We ran r2SCAN+rVV10 on the reaction Ge-Se + HCl → Ge-Cl + H-Se of one molecule with one Ge-Se bond in amorphous GeSe2 (lowest found in a search over such bonds) (remark: barely checked against measurements; a learned potential made the glass; probably about 0.2 eV too low, to judge by coupled cluster on molecules) and found that its TS energy (relative to the isolated molecule and bare glass) is 0.25 eV.